r²SCAN predicts that ZrGeO4 in I41/a has a calculated band gap of 4.6 eV.
HSE06 gives KBiTe$_2$ (potassium bismuth telluride) in R$\bar{3}$m a calculated band gap of 1.6 eV.
r²SCAN predicts that TiV$_2$O$_7$ (titanium vanadium oxide) in Pa$\bar{3}$ has a calculated band gap of 2.4 eV.
HSE06 predicts that BaSrTeO$_5$ in Pnma has a calculated band gap of 3.6 eV.
DD-RSH-CAM with spin-orbit coupling gives Yb$_2$ScTaO$_6$ (ytterbium scandium tantalum oxide) in P$\bar{1}$ a calculated band gap of 2.1 eV.
HSE06 predicts that InSi$_4$S in R$\bar{3}$m has a calculated band gap of 1.4 eV.
r²SCAN gives Ca$_3$Ru$_4$Ge$_4$ (calcium ruthenium germanide) in I$\bar{4}$3m a calculated band gap of 0.0 eV.
HSE06 predicts that MoAs$_{23}$Te$_{12}$Se$_{24}$ in P1 has a calculated band gap of 0.8 eV.
HSE06 gives Be7Si11C4N14 in Pmc21 a calculated band gap of 5.0 eV.
HSE06 predicts that LiBeNbO$_3$ (lithium beryllium niobium oxide) in P3m1 has a calculated band gap of 2.9 eV.
r²SCAN gives Ac2NiN in Cmcm a calculated band gap of 0.0 eV.
HSE06 predicts that ordered In$_{0.5}$Al$_{0.5}$I$_2$ in I$\bar{4}$ has a calculated band gap of 3.9 eV.
r²SCAN predicts that Ir7CuGe8 in Pm has a calculated band gap of 0.0 eV.
HSE06 gives CeTb$_3$Se$_6$ (cerium terbium selenide) in R3 (remark: 4f levels left out) a calculated band gap of 2.9 eV.
r²SCAN gives Ag$_4$Bi$_2$O$_5$ (silver bismuth oxide) in Pnna a calculated band gap of 2.0 eV.
r²SCAN gives ordered Hf$_{1.5}$Ti$_{0.5}$ON$_2$ in Ibca a calculated band gap of 1.8 eV.